First-principles data

We ran HSE06 on AuSn2 (space group C2/c) (remark: doubtful: it includes the strain energy of another functional's geometry) and found that its formation enthalpy is -0.02 eV per atom. Measurements on AuSn2 (Pbca) find a formation enthalpy of -10.14 kcal/mol (298.15 K). When Ca3Zn9In2Ga (space group Fmm2) is calculated with r2SCAN, the formation enthalpy is -0.28 eV per atom. We ran PBEsol on an isolated sheet of Sn3Te2S4 and found that its formation enthalpy is -0.28 eV per atom. When a sheet of BiSeI (space group P21/m) (1 layer) is calculated with LAK (remark: doubtful: it includes the strain energy of another functional's geometry), the formation enthalpy is -0.47 eV per atom. We ran r2SCAN+D3(BJ) on titanium trisulfide (space group Cmcm) and found that its formation enthalpy is -1.24 eV per atom. We ran r2SCAN+D3(BJ)+SOC on HfPdGe (space group Pnma) and found that its formation enthalpy is -0.88 eV per atom. We ran rVV10 on SrCdAsI (space group R-3m) and found that its formation enthalpy is -1.15 eV per atom. When AgAu7CuSn2 (space group Cm) is calculated with PBEsol, the formation enthalpy is -0.05 eV per atom. We ran PET-MAD-S 1.6 (machine-learned potential) on MoW2ZrS6Te2 (space group Imm2) (remark: doubtful: it includes the strain energy of another functional's geometry) and found that its formation enthalpy is -0.88 eV per atom. When Cu4Pd2AuSn (space group Amm2) is calculated with PBEsol, the formation enthalpy is -0.18 eV per atom. When GaAl3BAs5 (space group Imm2) is calculated with r2SCAN (remark: doubtful: it includes the strain energy of another functional's geometry), the formation enthalpy is -0.36 eV per atom. When scheelite-type cesium pertechnetate (space group I41/a) is calculated with LDA (remark: doubtful: it relaxed to a cell whose proportions differ from the given one's by over 8%), the formation enthalpy is -2.05 eV per atom. We ran r2SCAN on B-tantalum(V) oxide (space group C2/c) and found that its formation enthalpy is -3.11 eV per atom. Experimentally, Ta2O5 (phase not stated) has a formation enthalpy of -2099.6 kJ/mol. We ran r2SCAN+D3(BJ) on BaAsF (space group Cmcm) (remark: doubtful: it includes the strain energy of another functional's geometry) and found that its formation enthalpy is -2.64 eV per atom. We ran SevenNet-l3i5+D3(BJ) (machine-learned potential) on wolframite-type gallium tantalate and found that its formation enthalpy is -2.46 eV per atom. When HfNb2Mo8 (space group C2/m) is calculated with HSE06 (remark: doubtful: it includes the strain energy of another functional's geometry), the formation enthalpy is -0.06 eV per atom. We ran HSE06 on CeRuSi3 (space group I4mm) (remark: doubtful: it includes the strain energy of another functional's geometry) and found that its formation enthalpy is -0.83 eV per atom. We ran r2SCAN+SOC on V5Ru2 (space group C2/m) (remark: doubtful: it includes the strain energy of another functional's geometry) and found that its formation enthalpy is -0.36 eV per atom. We ran HSE06 on Sr3Ca4 (space group I4/mmm) (remark: doubtful: it includes the strain energy of another functional's geometry) and found that its formation enthalpy is 0.03 eV per atom. When MnRu2Sn (space group Fm-3m) is calculated with SevenNet-0 (machine-learned potential) (remark: not the ground state), the formation enthalpy is -0.15 eV per atom. We ran SevenNet-l3i5 (machine-learned potential) on Ba6ZrO8 (space group Fm-3m) and found that its formation enthalpy is -2.70 eV per atom. When Mo5Sn (space group Cmmm) is calculated with r2SCAN, the formation enthalpy is 0.17 eV per atom. When CoRuNi4Cu6 (space group Cm) is calculated with HSE06 (remark: doubtful: it includes the strain energy of another functional's geometry), the formation enthalpy is 0.06 eV per atom. We ran mBEEF on ZrNbFeCo3 (space group R3m) (remark: doubtful: it includes the strain energy of another functional's geometry) and found that its formation enthalpy is -0.17 eV per atom. When Ta2MoN3 (space group Pmc21) is calculated with PBEsol, the formation enthalpy is -0.96 eV per atom. When Pd6Au4MgAl (space group Amm2) is calculated with PBEsol, the formation enthalpy is -0.41 eV per atom. When BaNi2Ga2 (space group I4/mmm) is calculated with r2SCAN, the formation enthalpy is -0.23 eV per atom. When KPbBr3 (space group Cmcm) is calculated with r2SCAN+D3(BJ), the formation enthalpy is -1.64 eV per atom. We ran r2SCAN+SOC on La3Al3Si (space group Imm2) (remark: doubtful: it includes the strain energy of another functional's geometry) and found that its formation enthalpy is -0.57 eV per atom. When Zr2VFe3 (space group P63/mmc) is calculated with r2SCAN (remark: doubtful), the formation enthalpy is -0.14 eV per atom. When Hf3GeCN (space group P-3m1) is calculated with optPBE-vdW (remark: doubtful: it includes the strain energy of another functional's geometry), the formation enthalpy is -1.17 eV per atom. We ran PET-MAD-S 1.6 (machine-learned potential) on Cd2SnSiP4 (space group Ama2) and found that its formation enthalpy is -0.19 eV per atom.